{"formula": "Nb (100) covered by Zr9S2 (001)", "xc": "r²SCAN+rVV10", "work of separation [J/m²]": 3.79, "shortest distance across [Å]": 2.68, "contact potential [eV]": 0.00}
{"formula": "single-layer MoSe2 in contact with V (100)", "xc": "r²SCAN+rVV10", "remark": "the sheet didn't stay whole", "unrelaxed work of separation [J/m²]": 2.873, "spacing [Å]": 2.071, "work function of the contact [eV]": 3.875, "change of vacuum level on adding the sheet [eV]": 0.750}
{"formula": "monoclinic tungsten trioxide-structured WO3 (001) with an Au (111) overlayer", "xc": "r²SCAN+rVV10 with HSE06 band edges", "electron barrier [eV]": 0.49}
{"formula": "YCu2 contact to O-terminated diamond (100)", "xc": "r²SCAN", "interface energy [J/m²]": -5.03}